Calculated properties

Task: estimate the PBEsol result for SnGeSi4N8 [Pm] (+1.5% uniaxial strain along [001]).
Answer: strain energy E<sub>s</sub> 1.465 meV per atom and σ<sub>uniaxial</sub> (tensile > 0) 2.946 GPa

Q: What does PET-OMat-S (machine-learned potential) give for Ir<sub>3</sub>ZnN [Pm-3m]?
A: The bulk elastic modulus is 238 GPa.

Q: What does HSE06 give for a two-dimensional structure of TiSSe (with the lattice vectors of HfSSe)?
A: The theoretical lowest direct band-gap energy E<sub>dir</sub> is 0.929 eV.

Task: estimate the PBE result for AgPO<sub>3</sub> [Fd-3m] (remark: without LO-TO splitting).
Answer: maximum zone-center phonon frequency (no LO-TO splitting) 775 1/cm

Task: estimate the PET-OMAD-S (machine-learned potential) result for Na<sub>4</sub>AgAlSn<sub>2</sub> [C2/m] (remark: without LO-TO splitting).
Answer: maximum zone-center phonon frequency (no LO-TO splitting) 347 1/cm

Task: estimate the PBE+D3(BJ) result for WSe<sub>3</sub> [P-42<sub>1</sub>m] (biaxially strained by -1.6% in the (001) plane).
Answer: ε<sub>⊥</sub> (normal to the (001) plane) 0.585 %

Q: What does PBEsol give for a two-dimensional structure of In<sub>2</sub>BiSbSe<sub>3</sub>Te<sub>3</sub> (with the lattice vectors of BiAs<sub>2</sub>SbSe<sub>3</sub>Te<sub>3</sub>) (remark: doubtful)?
A: The work function Φ is 5.6 eV.

Task: estimate the PBE result for Nb<sub>2</sub>Fe<sub>3</sub>Si [P-3m1].
Answer: unit-cell parameter a 4.835 angstrom and c-axis lattice parameter 7.880 angstrom

Q: What does PBE give for ordered Na<sub>0.75</sub>Rb<sub>0.25</sub>F [Cmmm] (Imma configuration, 42% heteroatomic pairs)?
A: The crystal density is 3.042 g/cm3, the ⟨d<sub>NN</sub>⟩ is 2.429 angstrom, the unit-cell parameter a is 7.124 angstrom, the b is 10.03 angstrom and the c-axis lattice parameter is 3.519 angstrom.

Q: What does PBE+D3(BJ) give for Na<sub>2</sub>H<sub>2</sub>OSe [Pm]?
A: The electron effective mass is 0.35 mₑ.

Task: estimate the PET-OMat-S (machine-learned potential) result for VCo<sub>3</sub>N [Pm-3m] (+1.5% (001) biaxial strain, out-of-plane dimension fixed).
Answer: strain energy E<sub>s</sub> 7.626 meV per atom and mean in-plane stress (negative in compression) 7.320 GPa

Q: What does MACE-MPA-0 (machine-learned potential) give for cubic perovskite SrTiO<sub>3</sub> (Pm-3m starting model)?
A: The arithmetic mean of the Voigt and Reuss shear moduli is 108.3 GPa, the E<sub>Hill</sub> is 269.0 GPa, the c<sub>11</sub> is 313.9 GPa, the c<sub>12</sub> is 103.9 GPa, the c<sub>44</sub> is 110.5 GPa and the ν (Hill average) is 0.242.
As measured, it has a shear modulus of 117 GPa (cubic perovskite), a Young's modulus of 267 GPa, a C11 of 318 GPa (single crystal), a C12 of 100.64 GPa (cubic, single crystal, 298 K), a C44 of 123.6 GPa (cubic, single crystal) and a Poisson's ratio of 0.226 (perovskite, 298 K, Hill average of single-crystal elastic constants, ultrasonic pulse).

Task: estimate the LDA result for SnCdSeTe [P4mm] (remark: without LO-TO splitting).
Answer: maximum zone-center phonon frequency (no LO-TO splitting) 132 1/cm

Task: estimate the PET-MAD-S 1.6 (machine-learned potential) result for Pd<sub>3</sub>Pb<sub>2</sub>S<sub>2</sub> [R-3m] ([11-20] axis strained uniaxially by +1%).
Answer: V/N 21 Å^3/atom

Task: estimate the rev-vdW-DF2 result for TiSiP<sub>2</sub>I<sub>2</sub> [Pm] (at 1 GPa).
Answer: mean density of states in a window of roughly ±0.2 eV centred on E<sub>F</sub> 0.326 states/eV per atom

Q: What does PBEsol give for MgCdZnO3 [Cm] (+1% uniaxial strain along [001])?
A: The V/N is 13 Å^3/atom.

Task: estimate the PET-OMat-S+D3(BJ) (machine-learned potential) result for ordered InSe<sub>0.5</sub>S<sub>0.5</sub> [Pnma].
Answer: V/N 28 Å^3/atom

Task: estimate the PBEsol result for La<sub>2</sub>TiBiO<sub>6</sub> [P4/mmm].
Answer: mean density of states in a window of roughly ±0.2 eV centred on E<sub>F</sub> 0.593 states/eV per atom

Task: estimate the PBE result for antiperovskite Fe<sub>2</sub>Ni<sub>2</sub>N [P4/mmm] (+2.4% (001) biaxial strain, out-of-plane dimension fixed).
Answer: mean density of states in a window of roughly ±0.2 eV centred on E<sub>F</sub> 0.911 states/eV per atom, spin polarisation near the Fermi level -65.93 %, maximum local spin moment 2.790 μB, strain energy E<sub>s</sub> 17.15 meV per atom and mean in-plane stress (negative in compression) 9.989 GPa

Q: What does SevenNet-l3i5 (machine-learned potential) give for PdNi<sub>5</sub> [P-6m2]?
A: The arithmetic mean of the Voigt and Reuss shear moduli is 67.52 GPa, the E<sub>Hill</sub> is 183.9 GPa, the c<sub>11</sub> is 316.4 GPa, the c<sub>12</sub> is 194.9 GPa, the c<sub>13</sub> is 150.8 GPa and the c<sub>33</sub> is 369.5 GPa.

Q: What does RPBE give for Sr2HfRuO6 [I4/m, #87] (remark: without LO-TO splitting)?
A: The maximum zone-center phonon frequency (no LO-TO splitting) is 772 1/cm.

Q: What does LDA give for Mn<sub>2</sub>Al<sub>2</sub>PbSi [P4mm]?
A: The crystal density is 7.184 g/cm3, the ⟨d<sub>NN</sub>⟩ is 2.494 angstrom, the unit-cell parameter a is 3.966 angstrom, the c-axis lattice parameter is 5.867 angstrom and the average nearest-neighbor distance at the 9-coordinate Si site is 2.636 angstrom.

Q: What does PBEsol give for MgScGaO<sub>4</sub> [R3m] (+1% strain along the [0001] axis, no transverse cell relaxation)?
A: The theoretical lowest direct band-gap energy E<sub>dir</sub> is 3.205 eV.

Task: estimate the PBE result for PbCdSe<sub>2</sub> [R-3m].
Answer: theoretical lowest direct band-gap energy E<sub>dir</sub> 0.758 eV